First-principles data

At the HSE06 hybrid DFT level, HoOHS (P21/m, #11) (remark: 4f levels left out) shows a computed lowest direct bandgap of 4.24 eV. According to HSE06 hybrid DFT, C18H30Ag6N4O18S2 (P-1, #2) has a computed lowest direct bandgap of 3.13 eV and a computed Eg^SOC of 3.00 eV. According to r2SCAN+rVV10, the lithium barium thulium telluride LiBaTmTe3 (Cmcm, #63) (remark: 4f levels left out) has a computed lowest direct bandgap of 1.42 eV, a computed Eg^SOC of 0.95 eV and a computed minimum direct band gap with spin-orbit coupling of 1.28 eV. According to HSE06 hybrid DFT, Ra2H2Te (I4/mmm) has a computed lowest direct bandgap of 2.62 eV, a computed Eg^SOC of 2.29 eV and a computed minimum direct band gap with spin-orbit coupling of 2.32 eV. According to HSE06 hybrid DFT, Cu2KP2S6 (C2/m, #12) has a computed lowest direct bandgap of 0.44 eV. According to HSE06 hybrid DFT, the barium technetium fluoride Ba2TcF8 (C2/m, #12) has a computed lowest direct bandgap of 5.44 eV. According to HSE06 hybrid DFT, Bi3Ru3O11 (Pn-3) has a computed lowest direct bandgap of 0.53 eV. According to GW (G₀W₀@r2SCAN), the zinc beryllium telluride ZnBeTe2 (I-42d, #122) has a computed lowest direct bandgap of 3.22 eV, a quasiparticle weight at the valence band maximum of 0.80, a QP renormalization factor Z_CBM of 0.81, a computed Eg^SOC of 2.88 eV and a computed minimum direct band gap with spin-orbit coupling of 2.94 eV. According to r2SCAN+rVV10, C6H8ClNO (P21/c, #14) has a computed lowest direct bandgap of 3.91 eV. At the HSE06 hybrid DFT level, GeIrTe (P21, #4) shows a computed lowest direct bandgap of 1.29 eV, a computed Eg^SOC of 0.81 eV and a computed minimum direct band gap with spin-orbit coupling of 1.14 eV. At the HSE06 hybrid DFT level, the francium ytterbium bromide Fr2YbBr4 (I4/mmm, #139) shows a computed lowest direct bandgap of 2.57 eV, a computed Eg^SOC of 1.94 eV and a computed minimum direct band gap with spin-orbit coupling of 1.94 eV. At the HSE06 hybrid DFT level, Rb2TbNpO6 (Fm-3m) (remark: 4f levels left out) shows a computed lowest direct bandgap of 3.08 eV, a computed Eg^SOC of 2.71 eV and a computed minimum direct band gap with spin-orbit coupling of 2.72 eV. According to HSE06 hybrid DFT, C20H20F4N8O10 (P-1, #2) has a computed lowest direct bandgap of 4.30 eV and a computed Eg^SOC of 4.30 eV. According to HSE06 hybrid DFT, Ag2GeF6 (silver hexafluorogermanate) (P21/c, #14) has a computed lowest direct bandgap of 3.99 eV, a computed Eg^SOC of 3.85 eV and a computed minimum direct band gap with spin-orbit coupling of 3.85 eV. According to r2SCAN meta-GGA, the lithium neptunium sulfide Li4Np3S8 (R-3m, #166) has a computed lowest direct bandgap of 1.19 eV and a computed Eg^SOC of 1.03 eV. According to HSE06 hybrid DFT, the cesium rubidium cadmium phosphide Cs2Rb2CdP2 (R-3m, #166) has a computed lowest direct bandgap of 1.59 eV and a computed Eg^SOC of 1.32 eV. According to HSE06 hybrid DFT, GdS2Br2 (P-1, #2) has a computed lowest direct bandgap of 2.47 eV. According to GW (G₀W₀@r2SCAN), AlAgTeSe (I212121, #24) has a computed lowest direct bandgap of 2.35 eV, a quasiparticle weight at the valence band maximum of 0.77, a QP renormalization factor Z_CBM of 0.80, a computed Eg^SOC of 2.22 eV and a computed minimum direct band gap with spin-orbit coupling of 2.22 eV. At the HSE06 hybrid DFT level, the rubidium neodymium chromium oxide RbNdCr2O8 (P-3m1, #164) (remark: 4f levels left out) shows a computed lowest direct bandgap of 4.08 eV. According to HSE06 hybrid DFT, LuBiB2O6 (R-3, #148) has a computed lowest direct bandgap of 5.38 eV, a computed Eg^SOC of 4.32 eV and a computed minimum direct band gap with spin-orbit coupling of 4.45 eV. At the HSE06 hybrid DFT level, Sb2O2Se (I4/mmm, #139) shows a computed lowest direct bandgap of 1.55 eV, a computed Eg^SOC of 0.53 eV and a computed minimum direct band gap with spin-orbit coupling of 1.50 eV. At the HSE06 hybrid DFT level, PtC10N2H10Cl2 (P-1, #2) shows a computed lowest direct bandgap of 3.63 eV, a computed Eg^SOC of 3.38 eV and a computed minimum direct band gap with spin-orbit coupling of 3.38 eV. According to r2SCAN meta-GGA, Au2B2SeS3 (C2, #5) has a computed lowest direct bandgap of 1.89 eV and a computed Eg^SOC of 1.55 eV. At the r2SCAN+rVV10 level, Cs2Cd2SnTe4 (C2/m) shows a computed lowest direct bandgap of 1.45 eV and a computed Eg^SOC of 1.07 eV.